Computed values

tetragonal BaMgAg (P4/nmm), (100) surface plane, 4.7 Å thick layer by HSE (remark: doubtful: it includes the strain energy of another functional's geometry) => surface formation energy 0.5 J/m2
Sc2Te3 (Immm), (010) surface, 8.7 Å film by GGA-PBEsol => surface formation energy 0.4 J/m2